Crystal & Space group & Theory & Result \\
\hline
BrITi & Pmn2$_1$, no. 31 & r2SCAN+U+rVV10 & closest Ti–Br contact distance 2.72 Å; closest Ti–I contact distance 2.92 Å \\
Ca3SiN3H & C2/c & r2SCAN meta-GGA & closest Si–N contact distance 1.72 Å; closest Ca–N contact distance 2.33 Å; closest Ca–H contact distance 2.37 Å \\
Mn2Sb3O5I3 & P-1 & r2SCAN+U+rVV10 & closest Sb–O contact distance 1.98 Å; closest Mn–O contact distance 2.05 Å; closest Mn–I contact distance 2.94 Å \\
BiC$_2$GeZr$_4$ & P-6m2, no. 187 & r2SCAN meta-GGA & closest Zr–C contact distance 2.31 Å; closest Zr–Ge contact distance 2.89 Å; closest Zr–Bi contact distance 3.14 Å \\
AlFe$_6$Zn$_2$ & C2/m, no. 12 & r2SCAN meta-GGA & shortest Fe–Fe bond length 2.42 Å; closest Fe–Zn contact distance 2.53 Å; closest Fe–Al contact distance 2.54 Å \\
AgAuSn & R-3m, no. 166 & r2SCAN meta-GGA & closest Ag–Au contact distance 2.71 Å; closest Au–Sn contact distance 2.89 Å \\
Br$_4$I$_2$K$_2$Pa & C2/m, no. 12 & r2SCAN+rVV10 & closest Pa–Br contact distance 2.79 Å; closest Pa–I contact distance 3.04 Å; closest K–Br contact distance 3.38 Å \\
Ge$_4$KPt$_4$ & I422, no. 97 & r2SCAN meta-GGA & closest Pt–Ge contact distance 2.49 Å; closest K–Pt contact distance 3.41 Å \\
Er₃CuSnS₇ & P6₃, hexagonal & r2SCAN meta-GGA & closest Cu–S contact distance 2.21 Å; closest Sn–S contact distance 2.38 Å; closest Er–S contact distance 2.70 Å \\
Sr2Ni3Ge5 & Ibam & r2SCAN meta-GGA & closest Ni–Ge contact distance 2.40 Å; closest Sr–Ge contact distance 3.04 Å \\
BaCu$_2$F$_7$ & C2/c, no. 15 & r2SCAN meta-GGA & closest Cu–F contact distance 1.84 Å; closest Ba–F contact distance 2.68 Å \\
CaAgIn6 & P4/mmm & r2SCAN meta-GGA & shortest In–In bond length 2.74 Å; closest Ag–In contact distance 2.87 Å; closest Ca–In contact distance 3.65 Å \\
CuRbSe$_4$ & P2$_1$2$_1$2$_1$, no. 19 & r2SCAN+rVV10 & shortest Se–Se bond length 2.37 Å; closest Cu–Se contact distance 2.38 Å; closest Rb–Se contact distance 3.43 Å \\
Br$_2$Cl$_6$Na$_3$Re & C2/m, no. 12 & r2SCAN+rVV10 & closest Re–Cl contact distance 2.32 Å; closest Na–Br contact distance 2.74 Å \\
Cl$_6$CrK$_2$ & Fm-3m, no. 225 & r2SCAN+U+rVV10 & closest Cr–Cl contact distance 2.29 Å; closest K–Cl contact distance 3.39 Å \\
CoGaGe & F-43m, no. 216 & r2SCAN meta-GGA & closest Co–Ga contact distance 2.42 Å; closest Co–Ge contact distance 2.42 Å \\
In2AlF9 & P321 & r2SCAN meta-GGA & closest Al–F contact distance 1.81 Å; closest In–F contact distance 2.06 Å \\
K5AuSb2 & R-3m & r2SCAN+rVV10 & closest Au–Sb contact distance 2.64 Å; closest K–Sb contact distance 3.47 Å; closest K–Au contact distance 3.53 Å; shortest K–K bond length 3.69 Å \\
Co$_2$SnTi$_2$ & Cmmm, no. 65 & r2SCAN meta-GGA & shortest Co–Co bond length 2.50 Å; closest Co–Sn contact distance 2.51 Å; closest Ti–Co contact distance 2.52 Å \\
AcHgO$_3$Rb & P2$_1$/m, no. 11 & r2SCAN meta-GGA & closest Hg–O contact distance 1.95 Å; closest Ac–O contact distance 2.50 Å; closest Rb–O contact distance 2.77 Å \\
AsHg$_3$O$_4$ & P2$_1$/c, no. 14 & r2SCAN meta-GGA & closest As–O contact distance 1.68 Å; closest Hg–O contact distance 2.17 Å \\
Sc5Rh6Cu & Immm & r2SCAN meta-GGA & closest Sc–Rh contact distance 2.62 Å; closest Rh–Cu contact distance 2.74 Å \\
Bi$_4$CaIn$_2$Sr$_2$ & C2/m, no. 12 & r2SCAN+rVV10 & closest In–Bi contact distance 2.94 Å; closest Ca–Bi contact distance 3.25 Å; closest Sr–Bi contact distance 3.53 Å \\
GaSb$_3$Sr$_3$ & Cmce, no. 64 & r2SCAN+rVV10 & closest Ga–Sb contact distance 2.68 Å; closest Sr–Ga contact distance 3.22 Å; closest Sr–Sb contact distance 3.35 Å \\
Ho(CH3ON)2(HCO2)3 & C2 & r2SCAN meta-GGA & closest N–H contact distance 1.01 Å; closest H–C contact distance 1.09 Å; closest C–O contact distance 1.25 Å; closest Ho–O contact distance 2.29 Å \\
Sr$_2$Zn & C2/m, no. 12 & r2SCAN meta-GGA & shortest Zn–Zn bond length 2.71 Å; closest Sr–Zn contact distance 3.31 Å \\
CuKTe & P-6m2, no. 187 & r2SCAN+rVV10 & closest Cu–Te contact distance 2.55 Å; closest K–Cu contact distance 3.57 Å \\
Cu$_2$PtSn$_8$ & C2/m, no. 12 & r2SCAN meta-GGA & shortest Cu–Cu bond length 2.52 Å; closest Cu–Sn contact distance 2.58 Å; closest Pt–Sn contact distance 2.68 Å \\
antimony selenobromide & Pnma, no. 62 & r2SCAN+rVV10 & closest Sb–Se contact distance 2.63 Å; closest Sb–Br contact distance 2.96 Å \\
Ga$_5$Ni$_2$Sc$_5$ & C2/m, no. 12 & r2SCAN meta-GGA & closest Ni–Ga contact distance 2.42 Å; shortest Ga–Ga bond length 2.64 Å; closest Sc–Ni contact distance 2.64 Å \\
Th5BS4 & I4/m & r2SCAN meta-GGA & closest Th–B contact distance 2.71 Å; closest Th–S contact distance 2.86 Å \\
Ce2ONSe & P3m1 & r2SCAN meta-GGA & closest Ce–N contact distance 2.28 Å; closest Ce–O contact distance 2.35 Å; closest Ce–Se contact distance 3.08 Å \\